Simulation summary

Calculations on Mn2NiPd3Ge3 (Amm2) with PBEsol yield a mean interatomic distance between nickel and its 13 nearest neighbouring atoms of 2.754 Å.